DFT results

ordered InP0.2As0.8 (#82) by SevenNet-0 (machine-learned potential) -> energy of formation -0.22 eV per atom
defect chalcopyrite HgGa2S4 (#82) by DFT (LDA) -> energy of formation -0.68 eV per atom
RuMoCN (P-6m2) by DFT (r2SCAN) (remark: doubtful: it includes the strain energy of another functional's geometry) -> energy of formation 0.24 eV per atom
MgMnTe2 (P-3m1) by DFT-PBE (remark: not the ground state) -> energy of formation -0.44 eV per atom
Nb3V3SnGe (#25) by TPSS (remark: doubtful: it includes the strain energy of another functional's geometry) -> energy of formation -0.18 eV per atom
FeCoNi2B4 (Pm) by DFT (LDA) -> energy of formation -0.44 eV per atom
LiInTe2 (#140) by DFT-PBE -> energy of formation -0.49 eV per atom
Sn2ZrS6 (#164) by DFT (LDA) -> energy of formation -0.99 eV per atom
InAlNSb (Cm) by rVV10 -> energy of formation -0.19 eV per atom
MnCr2Te4 (#12) by DFT-PBEsol -> energy of formation -0.13 eV per atom
ordered Sn0.5Ge0.25Si0.25O2 (#47) by DFT-PBE -> energy of formation -1.71 eV per atom
NaCaI3 (Pnma) by PET-OMAD-S (machine-learned potential) -> energy of formation -1.58 eV per atom
SnGe2SiO8 (Cmm2) by DFT-PBE -> energy of formation -1.80 eV per atom
Ta2Si6CGe7 (P3m1) by DFT-PBE (remark: doubtful: it includes the strain energy of another functional's geometry) -> energy of formation 0.50 eV per atom
NaAgCl2 (#123) by DFT (r2SCAN) -> energy of formation -1.36 eV per atom
PbHfNAs (#156) by DFT-PBEsol (remark: doubtful: it includes the strain energy of another functional's geometry) -> energy of formation -0.58 eV per atom